Computed values

DFT-PBEsol run on C substituting for Si at the coincidence interface of Si-terminated CoSi2(111) with N-terminated wurtzite AlN(000-1), one solute atom per 1.10 nm², matched at 9:13 surface cells, rotated by 13.9°, AlN strained by 0.7% and 0.7% (remark: not checked against measurements; an idealized interface, with no sites tried inside the AlN; may depend strongly on the coverage) finished: segregation energy from a substitutional site in bulk CoSi2 (negative if bound) (most stable site) = -0.76 eV